Simulation summary

formula  symmetry  system  functional  remark  result
Mo  Im3̄m, No. 229  suspended (111)-oriented film, 0.91 nm in thickness,, 10 atomic layers, 300 K, current along [10-1]  PBEsol + non-self-consistent spin-orbit coupling on rescaled r2SCAN geometries  not checked against measurements  G_ball/W 6.57 G₀/nm; ballistic Landauer conductance per cross-sectional area G/A 0.564 ×10¹⁵ S/m²; per-area ballistic conductance ratio (G/A)/(G/A)_bulk 0.461; conductivity relative to bulk at the same constant relaxation time 0.174
Ni-Al compound NiAl  Pm3̄m, No. 221  suspended (110)-oriented film, 4.05 nm in thickness,, 20 atomic layers, 300 K, current along [001]  r²SCAN  not checked against measurements  G_ball/W 48.1 G₀/nm; ballistic Landauer conductance per cross-sectional area G/A 0.920 ×10¹⁵ S/m²; per-area ballistic conductance ratio (G/A)/(G/A)_bulk 0.932; conductivity relative to bulk at the same constant relaxation time 0.820
Cu  Fm-3m  free-standing 1.86 nm thick (111) film, 9 atomic layers, with 9 F atoms/nm² adsorbed in an ordered layer on the top face, 300 K, current along [10-1]  PBEsol on rescaled r2SCAN geometries  not checked against measurements  ballistic-limit G/W (chemical potential shift Δμ = -0.2 eV) 21.1 G₀/nm; ballistic-limit G/W (chemical potential shift Δμ = -0.1 eV) 21.5 G₀/nm; ballistic-limit G/W (chemical potential shift Δμ = +0.1 eV) 20.2 G₀/nm; ballistic-limit G/W (chemical potential shift Δμ = +0.2 eV) 20.5 G₀/nm
VSi2  P6222  free-standing 0.42 nm thick (0001) film, 2 atomic layers, 300 K, current along [11-20]  r²SCAN  not checked against measurements; magnetic here, unlike the bulk, perhaps spuriously  ballistic-limit G/W (chemical potential shift Δμ = -0.2 eV) 0.949 G₀/nm; ballistic-limit G/W (chemical potential shift Δμ = -0.1 eV) 1.01 G₀/nm; ballistic-limit G/W (chemical potential shift Δμ = +0.1 eV) 1.57 G₀/nm; ballistic-limit G/W (chemical potential shift Δμ = +0.2 eV) 2.37 G₀/nm
nickel silicide (NiSi)  Pnma, No. 62  suspended (001)-oriented film, 1.67 nm in thickness,, 24 atomic layers, both faces Si-terminated and cut 0.59 Å above the next Ni layer, 300 K, current along [100]  PBEsol on rescaled r2SCAN geometries  not checked against measurements; a slightly lower magnetic state may exist  ballistic-limit G/W (chemical potential shift Δμ = -0.2 eV) 9.62 G₀/nm; ballistic-limit G/W (chemical potential shift Δμ = -0.1 eV) 10.6 G₀/nm; ballistic-limit G/W (chemical potential shift Δμ = +0.1 eV) 10.3 G₀/nm; ballistic-limit G/W (chemical potential shift Δμ = +0.2 eV) 12.0 G₀/nm
Ir  Fm3̄m, No. 225  suspended (110)-oriented film, 0.68 nm in thickness,, 5 atomic layers, with 9.5 F atoms/nm² adsorbed in an ordered layer on the top face, 300 K, current along [001]  RPBE on rescaled r2SCAN geometries  not checked against measurements; functionals differ widely on its moments  ballistic-limit G/W (chemical potential shift Δμ = -0.2 eV) 8.82 G₀/nm; ballistic-limit G/W (chemical potential shift Δμ = -0.1 eV) 9.10 G₀/nm; ballistic-limit G/W (chemical potential shift Δμ = +0.1 eV) 8.34 G₀/nm; ballistic-limit G/W (chemical potential shift Δμ = +0.2 eV) 8.13 G₀/nm
tantalum arsenide (TaAs)  I4₁md, No. 109  suspended (100)-oriented film, 1.72 nm in thickness,, 10 atomic layers, 300 K, current along [001]  PBEsol + non-self-consistent spin-orbit coupling on rescaled r2SCAN geometries  not checked against measurements  ballistic-limit G/W (chemical potential shift Δμ = -0.2 eV) 1.77 G₀/nm; ballistic-limit G/W (chemical potential shift Δμ = -0.1 eV) 1.75 G₀/nm; ballistic-limit G/W (chemical potential shift Δμ = +0.1 eV) 2.27 G₀/nm; ballistic-limit G/W (chemical potential shift Δμ = +0.2 eV) 3.05 G₀/nm
Cu-Al compound CuAl₂  I4/mcm, No. 140  suspended (110)-oriented film, 0.99 nm in thickness,, 9 atomic layers, both faces Al-terminated and cut 1.35 Å above the next Al layer, with 4.9 N atoms/nm² adsorbed in an ordered layer on the top face, 300 K, current along [1-1-1]  RPBE on rescaled r2SCAN geometries  not checked against measurements  G_ball/W 6.91 G₀/nm; ballistic Landauer conductance per cross-sectional area G/A 0.531 ×10¹⁵ S/m²; per-area ballistic conductance ratio (G/A)/(G/A)_bulk 0.547; conductivity relative to bulk at the same constant relaxation time 0.344; ballistic conductance ratio G/G_clean (same crystallographic direction) 0.550
cobalt silicide (CoSi₂)  Fm3̄m, No. 225  suspended (100)-oriented film, 1.24 nm in thickness,, 9 atomic layers, both faces Si-terminated, with 7.1 Cl atoms/nm² adsorbed in an ordered layer on the top face, 300 K, current along [011]  RPBE on rescaled r2SCAN geometries  not checked against measurements  G_ball/W 12.5 G₀/nm; ballistic Landauer conductance per cross-sectional area G/A 0.771 ×10¹⁵ S/m²; per-area ballistic conductance ratio (G/A)/(G/A)_bulk 0.984; conductivity relative to bulk at the same constant relaxation time 0.776; ballistic conductance ratio G/G_clean (same crystallographic direction) 0.904
Co  Fm3̄m, No. 225  suspended (100)-oriented film, 1.73 nm in thickness,, 10 atomic layers, 300 K, current along [011]  GGA-PBEsol  not checked against measurements  G_ball/W 32.6 G₀/nm; ballistic Landauer conductance per cross-sectional area G/A 1.46 ×10¹⁵ S/m²; per-area ballistic conductance ratio (G/A)/(G/A)_bulk 0.878; conductivity relative to bulk at the same constant relaxation time 0.847; majority-spin ballistic conductance fraction G_maj/(G_maj + G_min) 36 %
Ru-Al compound RuAl  Pm3̄m, No. 221  suspended (110)-oriented film, 1.05 nm in thickness,, 5 atomic layers, with 7.9 Cl atoms/nm² adsorbed in an ordered layer on the top face, 300 K, current along [1-10]  PBEsol on rescaled r2SCAN geometries  not checked against measurements; functionals differ widely on its moments; the adsorbed atoms are so close that they probably repel and overlap  ballistic-limit G/W (chemical potential shift Δμ = -0.2 eV) 11.7 G₀/nm; ballistic-limit G/W (chemical potential shift Δμ = -0.1 eV) 11.7 G₀/nm; ballistic-limit G/W (chemical potential shift Δμ = +0.1 eV) 8.38 G₀/nm; ballistic-limit G/W (chemical potential shift Δμ = +0.2 eV) 6.49 G₀/nm
molybdenum phosphide (MoP)  P6̄m2, No. 187  suspended (0001)-oriented film, 1.75 nm in thickness,, 11 atomic layers, both faces Mo-terminated, with 5.5 H atoms/nm² adsorbed in an ordered layer on the top face, 300 K, current along [11-20]  RPBE on rescaled r2SCAN geometries  not checked against measurements  ballistic-limit G/W (chemical potential shift Δμ = -0.2 eV) 12.8 G₀/nm; ballistic-limit G/W (chemical potential shift Δμ = -0.1 eV) 11.8 G₀/nm; ballistic-limit G/W (chemical potential shift Δμ = +0.1 eV) 11.5 G₀/nm; ballistic-limit G/W (chemical potential shift Δμ = +0.2 eV) 11.9 G₀/nm